Computed values

Compound & System & Functional & Remark & Result \\
\hline
amorphous Al₂O₃ on an amorphous SiO₂ substrate & Al atom (bonded to 3 O at 1.72 to 1.97 Å and 1 Al at 2.57 Å; 2.6 Å from the defect's centre; 0.7 Å into the amorphous Al2O3 from the interface) at an O vacancy with added H (charge -1; 1.4 Å into the amorphous Al2O3 from the interface) in a stack & HSE06 ΔSCF & atoms' shifts narrowly missed their lab check; one small model of the interface; includes a wider rearrangement of the stack; the frozen core made Al's shifts 12% off in test molecules & core-level Al 2p binding-energy shift (relative to the mean line inside the amorphous Al2O3 without the defect) -1.09 eV \\
otherwise H-covered Si(001)-2×1 & band of the antisymmetric deformation of SiH3 bonded to Si (2 modes per cell) at the reacting site after the step SiH3Cl(g) → SiH3* + Cl* (at the two atoms of one dimer (bare Si and bare Si)), 2.4 nm² cell & DFT-PBEsol & not checked against measurements; the product may have lower forms & infrared intensity (per cell, field normal to the surface) 0.9 km/mol \\
hydroxylated α-Al2O3(0001), with 15.3 bridging OH per nm² & reaction O-SiH3* + H2O → O-SiH2(OH)* + H2 (co-reactant's ligand exchange; following O-H* + SiH3(NiPr2) → O-SiH3* + HNiPr2; the grafted Si is bonded to one O of the surface), 1.37 nm² cell & r2SCAN+rVV10 & - & zero-point correction to the activation barrier (from the adsorbed state) -0.12 eV; zero-point correction to the transition-state energy (relative to the separated reactants) -0.03 eV; zero-point correction to the adsorption energy before reaction 0.09 eV; zero-point correction to the reaction energy (from the separated reactants to the separated products) -0.11 eV \\
TiO₂/SnO₂ superlattice (rutile phase, (100) stacking) & layers alternately 7 and 1 cation planes thick, unstressed cell, SG P2/m & r2SCAN+rVV10 & not checked against measurements; the rutile cell can't hold a distortion that may lower it & mean bond length of Ti 1.959 Å; shortest bond of Ti 1.947 Å; effective coordination number of Ti 6; largest displacement of Ti from its ideal site 0.10 Å; mean bond length of Sn 2.035 Å; shortest bond of Sn 2.019 Å \\